The (100) facet of tetragonal magnesium tantalum niobium oxide MgTaNbO6 (space group #113) (slab thickness = 9.5 Å) was studied in BLYP, where its electron affinity equals 4.96 eV.
ScAlN2 (space group P4/mmm) was studied in HSEsol, where its calculated band gap equals 1.72 eV.
The (11-20) facet of trigonal yttrium scandium indium nitride YScInN3 (space group #156) (slab thickness = 10.1 Å) was studied in PET-OMAD-S+D3(BJ) (machine-learned potential), where its surface energy equals 2.66 J/m2.
Within PW91, P substituting for C (site 3 of 6) in HfSiC2 (space group P3m1) (16.7% P) (remark: doubtful) is found to have a net spin moment of the cell of 0.075 μB and a largest spin moment on one atom of 0.053 μB.
The (100) surface of Pt3Ge2 (space group Cmcm) (3.5 Å film) was studied in GGA-PBE, where its calculated band gap equals 0.20 eV.
Within HSE, orthorhombic Li4CaPbTa4O14 (space group #65) (remark: doubtful: it includes the strain energy of another functional's geometry) is found to have an energy of mixing from Li2PbTa2O7 and Li2CaTa2O7 in the I4/mmm structure of 2.174 meV/atom.
InAl5N6 (space group Cm) was studied in HSE06@PBE, where its calculated widest gap near the Fermi level equals 3.742 eV and its calculated gap between filled and empty levels equals 3.742 eV.
Within GGA-PBEsol, monoclinic Al3InP2As2 (space group #6) is found to have an energy of formation of -0.42 eV/atom.
The (11-20) surface of Ca2NF (space group R-3m) (7.1 Å film) was studied in GGA-PBEsol (remark: doubtful: it includes the strain energy of another functional's geometry), where its surface energy equals 1.17 J/m2.
A neutral Te-on-Nb antisite in NbWTe4 (space group P-6m2) (24-atom cell) was studied in BLYP, where its density of states within about 0.4 eV of the Fermi level equals 0.406 states/eV per atom.
Within r2SCAN+D4, a neutral Al vacancy defect (Vac_Al) (4-fold site) in monoclinic GaAl2B3N6 (space group #8) (36-atom supercell, referenced to the pure elements) (remark: doubtful: it includes the strain energy of another functional's geometry) is found to have a defect formation energy of 6.10 eV.
Within rVV10, rhombohedral GeCr2SiTe6 (space group #146) is found to have a lattice constant a of 6.939 Å, a lattice constant c of 20.66 Å, a density of 5.611 g/cm³, a mean distance to the nearest neighbour of 2.597 Å and a mean spacing of the layers of 6.887 Å.